Relaxed structures from a DFT study of Ge on In's site at the In core of the Lomer edge dislocation in InP (F-43m)

They can include metastable forms and reference structures, such as a clean host or a free molecule. Learned potentials proposed many of the starting structures, and made any amorphous part.

The defect in the dipole's cell (GeIn279P280, charge +1), relaxed in r2SCAN:
560
Lattice="20.6708 -20.9767 -2.0937 20.6722 20.9767 2.0832 0 0 16.707" pbc="T T T"
In 20.701 -18.764 -0.005
P 22.858 -17.259 -0.006
P 18.728 -17.209 -0.005
In 21.262 -12.775 -0.005
In 25.396 -12.805 -0.007
In 17.208 -12.647 -0.003
In 13.133 -12.446 -0.002
P 27.558 -11.354 -0.009
P 23.346 -11.261 -0.005
P 19.283 -11.201 -0.003
P 11.026 -11.089 -0.001
P 15.233 -11.096 -0.002
In 8.947 -6.92 -0.002
In 13.109 -6.89 -0.016
In 17.186 -6.826 -0.008
In 21.19 -6.726 -0.014
In 25.361 -6.74 -0.006
In 29.585 -6.654 -0.008
In 33.806 -6.653 -0.008
P 11.02 -5.537 0
P 6.935 -5.43 -0.008
P 15.131 -5.393 -0.028
P 19.106 -5.199 -0.026
P 23.237 -5.226 -0.004
P 27.416 -5.176 -0.007
P 35.972 -5.177 -0.009
P 31.694 -5.062 -0.008
In 9.636 -1.23 -0.001
In 12.372 -1.229 0.012
In 1.565 -0.768 -0.001
In 5.717 -0.849 -0.001
In 16.3 -0.808 -0.028
In 20.483 -0.764 0.005
In 24.693 -0.735 -0.004
In 38.7 -0.735 -0.01
In 28.973 -0.645 -0.007
In 34.42 -0.646 -0.009
P 20.228 -20.209 2.083
In 23.121 -15.784 2.083
In 19.001 -15.743 2.084
P 25.278 -14.31 2.083
P 21.109 -14.248 2.084
P 17.118 -14.078 2.086
In 23.358 -9.753 2.079
In 27.552 -9.804 2.081
In 11.032 -9.675 2.08
In 15.218 -9.686 2.082
In 19.295 -9.75 2.082
P 8.921 -8.324 2.086
P 13.133 -8.299 2.075
P 25.453 -8.259 2.082
P 17.272 -8.243 2.081
P 21.306 -8.205 2.077
P 29.622 -8.209 2.08
In 11.014 -4.129 2.088
In 7.056 -4.02 2.086
In 14.978 -4.008 2.083
In 18.891 -3.755 2.079
In 23.022 -3.739 2.084
In 27.268 -3.663 2.081
In 36.125 -3.663 2.079
In 31.698 -3.511 2.08
P 9.065 -2.58 2.086
P 12.966 -2.579 2.092
P 5.25 -2.282 2.086
P 16.782 -2.264 2.054
P 20.882 -2.222 2.086
P 25.051 -2.207 2.083
P 38.339 -2.208 2.078
P 29.368 -2.115 2.081
P 34.023 -2.116 2.079
In 8.495 2.004 2.087
In 13.524 2.022 2.097
In 4.207 2.18 2.088
In 17.828 2.185 2.091
In 22.016 2.214 2.085
In 26.109 2.254 2.083
In 37.283 2.252 2.079
In 29.92 2.764 2.081
In 33.471 2.762 2.08
P 11.02 3.206 2.086
P 6.455 3.611 2.087
P 15.58 3.609 2.085
P 19.854 3.711 2.083
P 23.989 3.766 2.082
P 27.813 4.077 2.082
P 35.578 4.074 2.08
P 31.696 4.477 2.081
In 8.949 8.002 2.082
In 13.101 8.011 2.085
In 17.32 8.169 2.082
In 21.45 8.193 2.078
In 25.509 8.329 2.081
In 29.588 8.534 2.082
P 11.023 9.604 2.084
P 15.163 9.625 2.083
P 19.368 9.707 2.082
P 23.429 9.767 2.079
P 27.484 9.878 2.081
In 25.528 14.145 2.08
In 17.36 14.239 2.085
In 21.514 14.233 2.083
P 19.479 15.749 2.083
P 23.589 15.746 2.082
In 20.701 -18.764 4.171
P 22.858 -17.259 4.171
P 18.728 -17.209 4.171
In 21.26 -12.77 4.171
In 25.392 -12.8 4.171
In 17.206 -12.641 4.173
In 13.134 -12.44 4.173
P 27.556 -11.353 4.171
P 23.342 -11.254 4.17
P 19.281 -11.193 4.172
P 11.032 -11.075 4.174
P 15.233 -11.087 4.173
In 8.946 -6.919 4.174
In 13.097 -6.907 4.173
In 17.189 -6.826 4.173
In 21.197 -6.732 4.171
In 25.361 -6.738 4.17
In 29.586 -6.654 4.169
In 33.806 -6.653 4.167
P 11.018 -5.538 4.173
P 6.928 -5.438 4.174
P 15.116 -5.421 4.174
P 19.12 -5.214 4.172
P 23.239 -5.225 4.171
P 27.418 -5.176 4.169
P 35.972 -5.177 4.167
P 31.695 -5.062 4.168
In 9.641 -1.227 4.173
In 12.378 -1.222 4.174
In 5.715 -0.851 4.175
In 1.563 -0.769 4.176
In 16.311 -0.841 4.172
In 20.481 -0.764 4.171
In 24.693 -0.734 4.17
In 38.699 -0.736 4.166
In 28.974 -0.646 4.169
In 34.42 -0.646 4.168
P 7.927 0.615 4.174
P 14.1 0.617 4.173
P 3.748 0.736 4.176
P 18.288 0.731 4.172
P 22.488 0.767 4.171
P 26.705 0.83 4.17
P 36.686 0.829 4.167
P 30.579 1.38 4.169
P 32.812 1.379 4.168
In 11.02 4.807 4.174
In 6.65 5.103 4.175
In 15.389 5.107 4.173
In 19.593 5.191 4.172
In 23.718 5.233 4.171
In 27.703 5.513 4.171
In 35.691 5.509 4.169
In 31.697 5.831 4.17
P 8.919 6.44 4.174
P 13.123 6.442 4.173
P 17.435 6.66 4.172
P 21.606 6.721 4.172
P 25.6 6.896 4.17
P 29.594 7.144 4.172
P 33.801 7.141 4.17
In 11.023 11.167 4.174
In 15.169 11.177 4.173
In 19.352 11.211 4.172
In 23.417 11.215 4.169
In 27.496 11.282 4.169
P 17.265 12.716 4.172
P 25.441 12.719 4.167
P 13.095 12.767 4.173
P 21.4 12.752 4.171
In 19.698 17.236 4.172
In 23.813 17.209 4.171
P 21.832 18.754 4.171
In 13.524 2.022 6.249
P 20.229 -20.209 6.26
In 23.123 -15.785 6.258
In 19.002 -15.743 6.259
P 25.281 -14.312 6.258
P 21.111 -14.248 6.258
P 17.118 -14.078 6.259
In 23.358 -9.752 6.261
In 27.551 -9.801 6.259
In 11.033 -9.675 6.267
In 15.219 -9.686 6.263
In 19.295 -9.75 6.262
P 8.922 -8.323 6.263
P 13.134 -8.299 6.272
P 25.452 -8.257 6.258
P 17.272 -8.242 6.264
P 21.306 -8.204 6.265
P 29.622 -8.208 6.258
In 11.014 -4.129 6.259
In 7.056 -4.021 6.262
In 14.978 -4.008 6.264
In 18.891 -3.755 6.264
In 23.022 -3.738 6.257
In 27.268 -3.663 6.257
In 36.125 -3.664 6.256
In 31.698 -3.511 6.256
P 9.065 -2.58 6.26
P 12.966 -2.579 6.255
P 5.25 -2.282 6.264
P 16.782 -2.264 6.291
P 20.882 -2.222 6.257
P 25.051 -2.207 6.258
P 38.339 -2.208 6.255
P 29.368 -2.115 6.257
P 34.023 -2.116 6.256
In 8.495 2.004 6.262
In 4.207 2.18 6.264
In 17.828 2.184 6.253
In 22.016 2.214 6.257
In 26.109 2.253 6.258
In 37.283 2.251 6.255
In 29.92 2.763 6.257
In 33.471 2.761 6.257
P 11.02 3.206 6.261
P 6.455 3.611 6.263
P 15.58 3.609 6.261
P 19.854 3.711 6.261
P 23.989 3.766 6.26
P 27.813 4.076 6.258
P 35.578 4.073 6.256
P 31.696 4.475 6.257
In 8.948 8.003 6.266
In 13.1 8.011 6.261
In 17.32 8.169 6.262
In 21.452 8.194 6.264
In 25.51 8.33 6.259
In 29.595 8.543 6.258
P 11.022 9.604 6.263
P 15.163 9.625 6.262
P 19.369 9.708 6.262
P 23.43 9.769 6.261
P 27.485 9.879 6.258
In 25.522 14.14 6.257
In 17.359 14.239 6.26
In 21.512 14.232 6.259
P 19.477 15.749 6.26
P 23.587 15.745 6.259
In 20.703 -18.764 8.348
P 22.862 -17.26 8.347
P 18.729 -17.209 8.347
In 21.263 -12.775 8.347
In 25.397 -12.805 8.346
In 17.208 -12.647 8.348
In 13.133 -12.446 8.349
P 27.558 -11.354 8.347
P 23.347 -11.261 8.345
P 19.284 -11.202 8.347
P 11.027 -11.089 8.348
P 15.234 -11.096 8.347
In 25.361 -6.739 8.346
In 29.585 -6.653 8.346
In 33.806 -6.652 8.345
P 11.02 -5.537 8.347
P 23.237 -5.226 8.345
P 27.416 -5.176 8.346
P 35.972 -5.176 8.344
P 31.694 -5.061 8.345
In 9.636 -1.23 8.348
In 12.372 -1.229 8.336
In 20.483 -0.764 8.338
In 24.693 -0.735 8.345
In 38.7 -0.736 8.343
In 28.973 -0.646 8.346
In 34.42 -0.647 8.344
P 14.093 0.611 8.333
P 18.293 0.737 8.346
P 22.488 0.767 8.346
P 26.703 0.83 8.347
P 36.687 0.829 8.344
P 30.578 1.38 8.345
P 32.811 1.378 8.345
In 15.384 5.108 8.343
In 23.715 5.232 8.348
In 27.701 5.513 8.345
In 35.691 5.509 8.344
In 31.696 5.831 8.344
P 25.597 6.895 8.347
P 29.593 7.144 8.343
P 33.801 7.14 8.342
In 15.168 11.18 8.349
In 19.353 11.215 8.348
In 23.42 11.22 8.348
In 27.497 11.283 8.347
P 17.265 12.719 8.349
P 25.444 12.723 8.349
P 21.401 12.754 8.348
In 19.698 17.236 8.348
In 23.813 17.208 8.347
P 21.832 18.754 8.348
In 8.948 -6.919 8.35
In 13.109 -6.89 8.362
In 17.186 -6.826 8.354
In 21.19 -6.726 8.357
P 6.936 -5.429 8.357
P 15.131 -5.393 8.375
P 19.106 -5.199 8.369
In 1.564 -0.769 8.353
In 5.717 -0.849 8.351
In 16.3 -0.807 8.373
P 7.931 0.617 8.352
P 3.75 0.736 8.353
In 11.036 4.789 8.358
In 6.655 5.102 8.352
In 19.584 5.174 8.358
P 8.93 6.43 8.356
P 13.123 6.442 8.352
P 17.434 6.656 8.353
P 21.596 6.711 8.355
In 11.024 11.168 8.351
P 13.094 12.769 8.35
P 20.232 -20.209 10.436
In 23.125 -15.786 10.435
In 19.003 -15.744 10.436
P 21.113 -14.25 10.435
P 25.284 -14.314 10.434
P 17.119 -14.08 10.437
In 19.297 -9.76 10.436
In 23.366 -9.762 10.434
In 27.553 -9.803 10.434
In 11.025 -9.687 10.437
In 15.217 -9.698 10.437
P 8.922 -8.324 10.439
P 13.127 -8.317 10.436
P 17.273 -8.258 10.434
P 25.454 -8.259 10.434
P 21.312 -8.219 10.433
P 29.623 -8.208 10.434
In 11.01 -4.138 10.436
In 7.068 -4.01 10.445
In 23.025 -3.747 10.434
In 27.267 -3.663 10.435
In 36.126 -3.663 10.433
In 31.697 -3.51 10.434
P 12.957 -2.583 10.422
P 5.255 -2.28 10.441
P 20.882 -2.22 10.428
P 25.045 -2.206 10.435
P 38.341 -2.207 10.432
P 29.365 -2.114 10.435
P 34.024 -2.116 10.433
In 8.509 2.001 10.441
In 13.596 1.967 10.439
In 4.213 2.18 10.44
In 17.801 2.172 10.425
In 22.014 2.21 10.432
In 26.106 2.253 10.434
In 37.284 2.252 10.431
In 29.918 2.764 10.432
In 33.47 2.761 10.434
P 6.466 3.608 10.44
P 15.584 3.616 10.444
P 23.984 3.764 10.437
P 27.81 4.076 10.433
P 35.577 4.073 10.432
P 31.695 4.476 10.433
In 8.949 8.002 10.441
In 13.102 8.014 10.438
In 17.319 8.176 10.435
In 21.453 8.2 10.436
In 25.509 8.33 10.435
In 29.589 8.534 10.433
P 11.023 9.605 10.439
P 15.162 9.629 10.438
P 19.369 9.711 10.437
P 23.432 9.771 10.436
P 27.485 9.878 10.435
In 25.529 14.146 10.437
In 17.36 14.24 10.437
In 21.514 14.234 10.436
P 23.589 15.747 10.436
P 19.479 15.75 10.437
In 14.974 -3.989 10.476
In 18.898 -3.751 10.476
P 9.08 -2.566 10.45
P 11.057 3.175 10.453
P 19.838 3.686 10.457
P 16.764 -2.18 10.568
In 20.703 -18.764 12.525
P 22.862 -17.26 12.524
P 18.73 -17.209 12.525
In 21.264 -12.777 12.524
In 25.398 -12.806 12.523
In 17.208 -12.649 12.526
In 13.131 -12.447 12.526
P 27.559 -11.354 12.522
P 23.348 -11.262 12.523
P 19.284 -11.204 12.525
P 11.026 -11.088 12.527
P 15.234 -11.098 12.526
In 8.947 -6.921 12.528
In 13.087 -6.921 12.527
In 17.187 -6.852 12.526
In 21.214 -6.752 12.525
In 25.365 -6.741 12.523
In 29.587 -6.653 12.522
In 33.807 -6.652 12.522
P 11.02 -5.538 12.527
P 6.934 -5.434 12.528
P 15.116 -5.442 12.527
P 19.123 -5.244 12.525
P 23.24 -5.227 12.524
P 27.417 -5.176 12.523
P 35.972 -5.176 12.521
P 31.695 -5.061 12.522
In 9.685 -1.202 12.527
In 12.443 -1.249 12.527
In 1.569 -0.768 12.53
In 5.725 -0.849 12.529
Ge 16.406 -0.847 12.527
In 20.481 -0.798 12.526
In 24.681 -0.737 12.524
In 38.701 -0.735 12.52
In 28.968 -0.645 12.523
In 34.42 -0.646 12.521
P 14.302 0.482 12.526
P 7.945 0.613 12.528
P 3.757 0.736 12.529
P 18.188 0.652 12.526
P 22.461 0.767 12.525
P 26.692 0.829 12.524
P 36.687 0.829 12.52
P 30.574 1.381 12.522
P 32.808 1.377 12.522
In 11.037 4.791 12.527
In 6.658 5.101 12.528
In 15.389 5.122 12.526
In 19.588 5.194 12.525
In 23.715 5.233 12.524
In 27.7 5.512 12.522
In 35.691 5.508 12.521
In 31.696 5.83 12.522
P 8.931 6.43 12.527
P 13.124 6.446 12.527
P 17.436 6.667 12.526
P 21.603 6.72 12.525
P 25.598 6.895 12.523
P 29.592 7.141 12.522
P 33.801 7.139 12.521
In 11.025 11.169 12.527
In 15.169 11.181 12.526
In 19.353 11.216 12.526
In 23.419 11.22 12.524
In 27.497 11.282 12.523
P 17.265 12.72 12.526
P 25.444 12.722 12.524
P 13.095 12.77 12.527
P 21.402 12.755 12.525
In 19.7 17.237 12.525
In 23.818 17.21 12.524
P 21.835 18.755 12.525
P 16.764 -2.18 14.484
P 20.229 -20.209 14.613
In 23.124 -15.786 14.613
In 19.003 -15.744 14.614
P 21.112 -14.25 14.613
P 25.282 -14.313 14.611
P 17.119 -14.08 14.615
In 19.297 -9.76 14.614
In 23.366 -9.762 14.613
In 27.553 -9.803 14.61
In 11.025 -9.687 14.618
In 15.217 -9.698 14.615
P 8.922 -8.324 14.617
P 13.127 -8.317 14.618
P 17.273 -8.258 14.619
P 25.454 -8.259 14.612
P 21.312 -8.219 14.616
P 29.623 -8.208 14.611
In 11.01 -4.138 14.619
In 7.068 -4.01 14.61
In 14.974 -3.989 14.578
In 18.897 -3.751 14.574
In 23.025 -3.747 14.615
In 27.267 -3.663 14.611
In 36.126 -3.663 14.61
In 31.697 -3.511 14.611
P 9.08 -2.566 14.603
P 12.957 -2.583 14.633
P 5.255 -2.28 14.617
P 20.882 -2.221 14.622
P 25.046 -2.206 14.613
P 38.341 -2.207 14.609
P 29.365 -2.114 14.611
P 34.024 -2.115 14.61
In 8.51 2.001 14.615
In 13.597 1.966 14.613
In 4.213 2.179 14.618
In 17.802 2.172 14.627
In 22.014 2.21 14.617
In 26.106 2.253 14.613
In 37.284 2.252 14.609
In 29.918 2.764 14.611
In 33.469 2.761 14.61
P 11.057 3.175 14.601
P 6.466 3.608 14.616
P 15.585 3.616 14.608
P 19.838 3.687 14.594
P 23.984 3.764 14.612
P 27.81 4.075 14.611
P 35.577 4.073 14.609
P 31.695 4.476 14.61
In 8.95 8.002 14.614
In 13.102 8.014 14.616
In 17.319 8.176 14.616
In 21.453 8.2 14.613
In 25.509 8.33 14.612
In 29.589 8.534 14.611
P 11.023 9.604 14.615
P 15.162 9.629 14.615
P 19.369 9.711 14.614
P 23.432 9.771 14.612
P 27.485 9.878 14.611
In 25.527 14.144 14.612
In 17.36 14.241 14.615
In 21.515 14.234 14.613
P 23.59 15.747 14.613
P 19.479 15.75 14.614
P 7.931 0.617 16.704
P 14.093 0.611 16.719
P 3.75 0.737 16.706
P 18.293 0.737 16.705
P 22.488 0.767 16.703
P 26.703 0.83 16.701
P 36.687 0.83 16.697
P 30.578 1.381 16.699
P 32.811 1.379 16.699
In 11.036 4.788 16.696
In 6.656 5.101 16.704
In 15.384 5.108 16.709
In 19.584 5.174 16.692
In 23.714 5.232 16.701
In 27.7 5.511 16.7
In 35.691 5.508 16.698
In 31.696 5.83 16.699
P 8.93 6.429 16.699
P 13.124 6.442 16.702
P 17.434 6.656 16.698
P 21.596 6.71 16.694
P 25.597 6.895 16.699
P 29.592 7.141 16.7
P 33.801 7.139 16.699
In 11.024 11.168 16.704
In 15.169 11.18 16.704
In 19.353 11.215 16.703
In 23.419 11.22 16.701
In 27.497 11.282 16.7
P 17.265 12.719 16.703
P 25.444 12.721 16.7
P 13.095 12.769 16.704
P 21.402 12.754 16.701
In 19.7 17.237 16.702
In 23.818 17.21 16.701
P 21.835 18.755 16.701
